| Crystal | Space group | System | Functional | Remark | Result |
|---|---|---|---|---|---|
| HfFe5 | F-43m | - | r2SCAN meta-GGA | - | magnetic moment per atom 1.95 μB per atom |
| TlLaIn2Cl6 | R3 | - | r2SCAN meta-GGA | doubtful: it relaxed to a cell whose proportions differ from the given one's by over 8% | volume 33.6 Å³ per atom |
| AgO8Pd4 | C2/m | (110) face, 10.4 Å thick layer | r2SCAN+rVV10 | doubtful: it includes the strain energy of another functional's geometry | surface energy 1.20 J/m2 |
| cubic SrTiO3 | Pm-3m | In substituting for Sr, 1 in 8 | DFT (PBEsol) | - | total spin magnetic moment of the cell 1 μB; maximum site-projected spin moment 0.420 μB |
| MoV3 | Fm-3m | - | HSE12 | - | mean density of states in a window of roughly ±0.4 eV centred on EF 1.015 states/eV per atom |
| AgLaPdSn2 | P4/nmm | (100) face, 9.1 Å thick layer | r2SCAN meta-GGA | - | mean nearest-neighbour distance 2.799 Å; distance between the top and bottom atomic planes of the slab 7.423 Å; minimum atomic pair distance r_min 2.594 Å |
| AlMo2N4W | P3m1 | - | r2SCAN+SOC | - | mean density of states in a window of roughly ±0.2 eV centred on EF 0.578 states/eV per atom |
| FeZn | P4/mmm | (110) face, 10.7 Å thick layer | PBEsol+DMFT | - | highest long-lived on-site d-electron moment in the paramagnetic (PM) phase 2.326 μB; largest instantaneous d-shell magnetic moment 2.554 μB |